isolated slab with 6 metal-atom layers built from bulk ferroelectric Pca21 Hf0.5Zr0.5O2 in the (001) orientation, polarization along c, alternating Hf and Zr planes, 1×2 surface cell, 2 × (OH⁻ on +P, H⁺ on −P), 2 La on Hf sites and 1 O vacancy per 53 Å² cell, dopants mid-film
functional: r²SCAN+rVV10
remark: not checked against measurements
effective coordination number averaged over La sites: 6.05
d_min(La–La): 3.57 Å
minimum distance between La and the oxygen vacancy: 1.79 Å
average change in bond vectors far from the dopants: 0.16 Å